compound  symmetry  case  method  remark  result
NiB (nickel monoboride)  Cmcm  (010) surface plane  RPBE  -  Ead of C using RPBE 3.01 eV
La3Pd4Zn7  C2/m  (001) surface  RPBE  -  Ead of C using RPBE 2.94 eV
LuPtPb  F-43m  (100) surface plane  RPBE  -  Ead of C using RPBE 3.48 eV; ΔE_ads(CH3) at the RPBE level 0.69 eV; RPBE-calculated ΔE_ads(C) − ΔE_ads(CH3) 2.79 eV
ordered NiSn0.5Ge0.5  Pmmn  slab: large  RPBE  -  Ead of C using RPBE 3.20 eV; ΔE_ads(CH3) at the RPBE level 0.77 eV; RPBE-calculated ΔE_ads(C) − ΔE_ads(CH3) 2.44 eV
Co2Ni5Ga4Sb4  R3m  -  RPBE  -  Ead of C using RPBE 2.95 eV
TiSi39C40  Pm  (010) surface plane, slab: large  RPBE  -  Ead of C using RPBE 2.44 eV
ThSi2 (thorium disilicide)  I41/amd  -  RPBE  -  Ead of C using RPBE 2.37 eV
Pd6In2B  Fm-3m  (111) surface plane, slab: large  RPBE  -  Ead of C using RPBE 4.13 eV; ΔE_ads(CH3) at the RPBE level 1.04 eV; RPBE-calculated ΔE_ads(C) − ΔE_ads(CH3) 3.10 eV
TaPt4Zn3  P4/mmm  -  RPBE  +3.05 eV on another face  Ead of C using RPBE 1.90 eV
ordered Zr0.25Ti0.75Si  Pmmn  (001) surface plane  RPBE  -  Ead of C using RPBE 1.87 eV
ZnHfN2  P3m1  (11-20) surface plane  RPBE  -  Ead of C using RPBE 2.65 eV
Mg2Fe3Ni9P7  P-6  (10-10) surface plane  RPBE  -  Ead of C using RPBE 2.41 eV; Ead of O using RPBE -0.77 eV; DFT-RPBE ΔΔE_ads(C − O) 3.18 eV
Na17CaMg18RhBi17  P4mm  (001) surface plane  RPBE  relaxed again to a volume 8% larger than its try's  Ead of C using RPBE 2.86 eV
Ni4B3  Pnma  (013) surface plane  RPBE  -  Ead of C using RPBE 2.27 eV
Mn17Ge3As4  P4mm  (001) surface plane, slab: large  RPBE  -  Ead of C using RPBE 1.55 eV; Ead of O using RPBE -0.76 eV; DFT-RPBE ΔΔE_ads(C − O) 2.31 eV
Mg3Pd2  P4/mbm  (201) surface plane  RPBE  relaxed again to a c axis 7% longer than its try's  Ead of C using RPBE 3.56 eV; ΔE_ads(CH3) at the RPBE level 0.84 eV; RPBE-calculated ΔE_ads(C) − ΔE_ads(CH3) 2.72 eV